DFT results

According to optB88-vdW on rev-vdW-DF2 geometries, an ordered monolayer of the phosphonic acid C8H19O3P (R-PO(OH)2 → RPO3H* + ½ H2, R = octyl) on pristine W(110) (3.54 molecules per nm², 1 per cell) (remark: not checked against measurements; noisy by about 0.05 eV) has a work function of the unfunctionalized surface of 5.06 eV.
According to optB88-vdW//rev-vdW-DF2, the ligand-loss step Al(CH₃CH(CH₂)CH₃)3Cl(ad) → Al(CH₃CH(CH₂)CH₃)2Cl(ad) + CH₃CH(CH₂)CH₃(ad) on the Al/Co-terminated CoAl(110) slab (remark: this method puts whole depositions too far uphill) has a surface reaction energy ΔE, each adsorbate in its own cell of -0.83 eV.
According to rev-vdW-DF2, Ni₃P (I4̄) (remark: not checked against measurements) has an enthalpy of formation (from solid Ni and black phosphorus) of -0.4 eV atom⁻¹.
At the r²SCAN ΔSCF level, a Ga atom (neighbours O at 1.84, 1.93, 1.94, 1.97 and 1.99 Å; nearest metal Ga at 3.02 Å; 2.48 Å from the defect) at interstitial H (charge +1; as a hydroxyl; nearest metals Ga at 2.5 Å, Ga at 2.5 Å, Ga at 2.7 Å, Ga at 3.3 Å and Ga at 3.5 Å) in a-InGaO (In:Ga = 1:2) (remark: not checked against measurements; a learned potential made the glass; without the cell's charged background, about 0.2 eV higher per unit of positive charge) shows a Ga 2p core-level binding energy shift relative to the Ga average in the defect-free film of 0.23 eV.
At the rev-vdW-DF2 level, SiHCl₃ on Co(0001) (remark: some starts fell apart, so it may be short-lived) shows a ΔZPVE on adsorption of 0.01 eV, a sum of net atomic Bader charges over the adsorbate of -0.04 e, a work function change upon adsorption at one adsorbate per 0.85 nm² of -0.76 eV and an ω_max of the adsorbate (harmonic) of 2230 cm^-1.
At the RPBE//rev-vdW-DF2 level, the reaction CH3C(CH3)OH* → CH3C(CH3)O* + H* on Ir(111) (remark: not checked against measurements) shows a surface reaction energy ΔE, each adsorbate in its own cell of 0.05 eV.
At the r²SCAN+rVV10 level, a freestanding (001)-oriented tetragonal HfO₂ (P42/nmc) thin film with a thickness of 6 cation layers (indexed on a 3.6 × 3.6 × 5.2 Å cell, at -1.5% biaxial strain, bare) (remark: not checked against measurements) shows an average cation Bader charge in cation layer 1 from the surface (averaged over both surfaces) of 2.58 e, an average cation Bader charge in cation layer 2 from the surface (averaged over both surfaces) of 2.65 e and an average cation Bader charge in cation layer 3 from the surface (averaged over both surfaces) of 2.65 e.
At the PBE0-D3(BJ)//ωB97X-D3(BJ) level, gaseous WCl5(NHMe) (name: pentachloro(methylamido)tungsten) (remark: not checked against measurements; the ion is at best metastable) shows an AIE of 8.80 eV.
According to TASK, an N vacancy in the interfacial region of pseudomorphic Al₀.₂₅Ga₀.₇₅N on GaN(0001) (1.0 Å into the Al0.25Ga0.75N from interface 1, the Ga face, (0001), of GaN against Al0.25Ga0.75N, at a site bonded to 4 Ga) (remark: one site in one model; a metastable level in HSE06; the same calculation in HSE06 missed its lab check) has a thermodynamic charge-state transition energy (+3/+2) from the valence band top of GaN of 0.08 eV.
According to ωB97M-V//ωB97X-D3(BJ), the gas-phase dissociation MoPhCl5⁻ → MoPhCl4⁻ + Cl (remark: not checked against measurements; far from the other functionals) has an E_diss at 0 K of 1.64 eV.
According to r²SCAN, an unsupported (100) film with a thickness of 0.76 nm, made of Rh (Fm3̄m) (4 atomic layers, with 6.9 N atoms/nm² adsorbed in an ordered layer on the top face, 300 K, current along [001]) (remark: not checked against measurements) has a ballistic conductance normalised to width of 13.3 G₀/nm, a Sharvin conductance per unit area of 1.36 ×10¹⁵ S/m², a ballistic conductance per unit area normalised by its bulk value of 0.571 and a conductivity normalised by its bulk value at the same constant τ of 0.339.
At the ωB97M-V//ωB97X-D3(BJ) level, the gas-phase dissociative electron attachment e⁻ + C5F12 → n-C3F7 + C2F5⁻ (parent molecule: perfluoropentane) (remark: not checked against measurements) shows a thermochemical onset at 0 K of 1.77 eV.
At the HSE06 level, K adatom on freestanding monolayer 1T-PtS₂ (remark: not checked against measurements) shows a binding energy of the free neutral atom to the sheet (positive if bound) of 2.03 eV.
At the r²SCAN level, an O atom (bonded to 2 Ga and 2 Zn; 2.94 Å from the defect) at an O vacancy (charge 0; the missing O was bonded to 1 In, 1 Ga and 1 Zn; nearest metals Zn at 1.5 Å, Ga at 1.6 Å, In at 2.5 Å, Ga at 3.1 Å and Ga at 3.1 Å) in amorphous In-Ga-Zn oxide (In:Ga:Zn = 1:3:2) (remark: such values missed their lab check; a learned potential made the glass) shows a ¹⁷O quadrupole coupling C_Q (eQV_zz/h) of -2.70 MHz and an asymmetry ηQ of the quadrupole coupling tensor of 0.30.
According to r²SCAN+rVV10, N₂ on clean anatase TiO₂(101) (coverage 0.86 per nm², intact) has an adsorbate charge state from Bader charge analysis (net charge, electron gain negative) of 0.01 e and a vacuum-level change caused by the adsorbate of -0.19 eV.
At the TASK on r²SCAN geometries level, cubic SiC (3C, F-43m) with 3.7% of the silicon atoms replaced by arsenic (1.8×10²¹ cm⁻³) (periodic array of neutral dopants, at the undoped r2SCAN lattice, no spin-orbit coupling) (remark: the same calculation in HSE06 missed its lab check) shows a computed Δ(EC − EV) of the pristine host with the same density n of jellium-compensated electrons of -0.053 eV, a m*_opt (undoped host + jellium, same electron concentration) of 0.354 mₑ and an unscreened plasma frequency of the undoped host with the same number of electrons in a jellium background of 2.64 eV.
At the r²SCAN level, an O atom (bonded to 1 Ga and 3 Zn at 1.90 to 2.02 Å) in amorphous Ga-Zn oxide (Ga:Zn = 1:5) (defect-free, quenched sample 2) (remark: such values missed their lab check; a learned potential made the glass) shows a ¹⁷O quadrupole coupling C_Q (eQV_zz/h) of 1.38 MHz and an asymmetry ηQ of the quadrupole coupling tensor of 0.89.
At the ωB97X-D3(BJ) level, gaseous CMe⁺ (singlet, cation of: methylcarbon) shows a r(C-C) of 1.359 Å.
At the optB88-vdW on rev-vdW-DF2 geometries level, an ordered monolayer of the thiol C6H6S (R-SH → RS* + ½ H2, R = phenyl) on pristine Cu(100) (4.51 molecules per nm², 2 per cell) (remark: this kind of calculation missed its lab check; without the metal adatoms that real thiolates bind; such changes were mostly too negative; noisy by about 0.05 eV) shows a work function change upon coating of -1.48 eV.
At the LDA level, wurtzite AlN with 8.33% Y on the cation sublattice (stress-free, one quasi-random Al44Y4N48 cell, lowest unconstrained path found for polarization reversal in 48 formula units) (remark: not checked against measurements) shows a ferroelectric switching energy barrier of 76.5 meV per formula unit.
According to r²SCAN, B on C's site next to interstitial O in 4H-SiC (P63mc) (4H polytype, charge +1, Cs symmetry, local vibrational mode: the 3rd highest of 4, mainly a stretch of Si-O, in a phonon gap) has a kinetic energy fraction of the mode localized on a C atom near the defect of 0.45, a KE(defect O)/KE(mode) of 0.21, a fractional contribution to the mode kinetic energy from a Si neighbour 1.75 Å away from the O of the defect of 0.05, a KE(defect B)/KE(mode) of 0.02 and an angle of the mode eigenvector to the crystallographic c axis at the defect's oxygen atom of 54 degrees.
According to r²SCAN on r²SCAN+rVV10 geometries, the reaction Si-O + HF → Si-F + H-O of one molecule with one Si-O bond in SiO₂ in non-crystalline form (at one 1.65 Å bond picked for a low product, with the attacked Si bonded to 4 O, and the leaving O to 2 Si at an angle of 157° to the bond) (remark: the same calculation in r2SCAN+rVV10 missed its lab check on reaction energies; a learned potential made the glass) has an energy of the product minus that of the free molecule plus the empty glass of -1.06 eV.
According to LDA, the anatase polymorph of TiO₂ ((001) film strained 50% of the way to the lattice of SrVO3, space group I41/amd, the ideal anatase cell's axes a ≤ b, single domain at 0 K and fixed strain) (remark: the same calculation in r2SCAN+rVV10 missed its lab check) has a large-signal out-of-plane permittivity over ±1 MV/cm of 27.3, an induced out-of-plane polarisation at a field of 1 MV/cm of 2.33 μC/cm2 and a dielectric energy storage density under a field of 1 MV/cm perpendicular to the film of 1.16 J/cm³.
At the LAK on r²SCAN geometries level, a Ga atom (bonded to 5 O; to 6 O without the defect; 2.25 Å from the defect) at an O vacancy holding one H (charge -1; as H on metal; the missing O was bonded to 3 Ga; nearest metals Ga at 1.8 Å, Ga at 2.0 Å, Ga at 2.3 Å, In at 2.8 Å and Ga at 2.9 Å) in amorphous phase of In-Ga-Zn-O with 1:4:1 cation stoichiometry (remark: such values missed their lab check; a learned potential made the glass; metals trap two of the electrons, and in HSE06 such forms are almost never as stable as charge +1; includes a lasting rearrangement of the glass) shows a ⁷¹Ga quadrupole coupling constant (C_Q) of -15.8 MHz.
At the rev-vdW-DF2//r²SCAN+rVV10 level, CoCp2 adsorbed on amorphous InGaZnO4 with 6.9 OH per nm² (coverage 0.86 per nm², intact) (remark: not checked against measurements; the gap nearly closes, so it's sensitive to the cell and method; one small patch, and a learned potential made the glass; the surface is metastable, as it has a lower form) shows an Ead (negative values indicate attraction to the surface) of -1.07 eV.
According to r²SCAN ΔSCF on r²SCAN+rVV10 geometries, a surface O atom (bonded to 2 Al, and to Al of the adsorbate; accepting an H bond from O; 0.1 Å below the adsorbate-free surface's top heavy atom) beside the adsorbed product of the step O-AlMe(OiPr)* + H2O → O-Al(OH)(OiPr)* + CH4 (earlier: AlMe2(OiPr) monomer binds at O-H and loses Me as CH4) on hydroxylated α-Al₂O₃(0001) slab carrying 15.3 bridging OH groups per square nanometer of surface (coverage 0.73 per nm²) (remark: its lab check passed, but had no case like this; the product may have lower forms) has an EB(O 1s) (adsorbate-free surface E_vac = 0, calibrated to one experimental line) of 533.87 eV, an O 1s BE shift from the substrate signal of -0.37 eV, an initial-state term of ΔEB(O 1s) relative to the substrate line of -0.73 eV and a core-hole screening contribution to the O 1s BE shift relative to the substrate signal of 0.36 eV.
At the r²SCAN ΔSCF on r²SCAN+rVV10 geometries level, a C atom (bonded to H and 2 C, and to 2 Ru of the surface; one of 3 alike) of intact adsorbed Mo(C6H6)2 on pristine Ru(0001) (coverage 0.99 per nm²) (remark: its lab check passed, but had no case like this; partly dissociated, with a bond stretched by over 18%; at best metastable, as a reacted form is lower) shows a binding energy of the C 1s photoemission line (zero at the Fermi level, calibrated using one measured line) of 284.81 eV.
At the r²SCAN level, W on Al's site in Al7BN8 (Cm) (an ordered alloy, on the 4b site with 4 N neighbours at a mean 1.90 Å) (remark: the spin is unsure) shows a number of singly occupied orbitals in the +3 charge state of 0.0, a number of singly occupied orbitals in the +2 charge state of 1, a number of singly occupied orbitals in the +1 charge state of 2, a number of singly occupied orbitals in the -1 charge state of 2, an on-site magnetic moment of W in the +2 charge state, integrated over the PAW sphere of 0.76 μB and an on-site magnetic moment of W in the +1 charge state, integrated over the PAW sphere of 1.51 μB.
At the HSE06 level, N on O's site in a stack of amorphous HfO2 between TiN(001) electrodes (2.4 Å from the electrode's outer plane at interface 1, at a site bonded to 2 Hf + 1 Ti, 8.6×10¹³ per cm²) (remark: one site in one model; includes another atom's leaving its site; includes a wider rearrangement of the stack; far spins add noise; not checked against measurements) shows an E_f(EF,electrode) relative to molecular N₂ and molecular O₂ of 1.72 eV.
According to r²SCAN, an O atom (bonded to 2 In and 1 Ga; 3.91 Å from the defect) at an O vacancy holding one H (charge -1; as H on metal; the missing O was bonded to 2 In and 1 Zn; nearest metals Ga at 1.1 Å, Zn at 1.8 Å, Zn at 2.0 Å, In at 3.3 Å and Zn at 3.4 Å) in amorphous phase of In-Ga-Zn-O with 3:1:1 cation stoichiometry (remark: such values missed their lab check; a learned potential made the glass; it may ionize in a larger cell; metals trap two of the electrons, and in HSE06 such forms are almost never as stable as charge +1) has a ¹⁷O quadrupole coupling C_Q (eQV_zz/h) of 5.46 MHz and an asymmetry ηQ of the quadrupole coupling tensor of 0.12.
According to r²SCAN+rVV10, a shorted PbZr₀.₅Ti₀.₅O₃ FeCAP (P4mm phase, (001) orientation) with SrO-terminated SrIrO₃(001) on both sides (17 cation planes thick, ending in (Zr,Ti)O2, ordered alloy, cubic perovskite SrIrO3 strained to fit the film, abrupt single-domain model, planes counted from the interface that the polarization points away from) (remark: not checked against measurements) has an out-of-plane polar cation–anion displacement in cation layer 7 of 0.28 Å, an out-of-plane polar cation–anion displacement in cation layer 8 of 0.36 Å, an out-of-plane polar cation–anion displacement in cation layer 9 of 0.27 Å, an out-of-plane polar cation–anion displacement in cation layer 10 of 0.36 Å, an out-of-plane polar cation–anion displacement in cation layer 11 of 0.28 Å and an out-of-plane polar cation–anion displacement in cation layer 12 of 0.36 Å.
At the r²SCAN level, an O atom (bonded to 1 In and 3 Zn; 3.38 Å from the defect) at an O vacancy (charge +2; the missing O was bonded to 3 In; nearest metals In at 1.9 Å, In at 2.1 Å, In at 2.6 Å, Zn at 2.9 Å and Zn at 3.3 Å) in a-InZnO (In:Zn = 1:1) (remark: not checked against measurements; a learned potential made the glass; without the cell's charged background, about 0.2 eV higher per unit of positive charge; with the core hole its sign may differ) shows an initial-state O 1s core-level binding energy shift relative to the O average in the defect-free film of 0.17 eV and an initial-state contribution to the O 1s binding energy shift, referenced to the same atom with no defect present of 0.10 eV.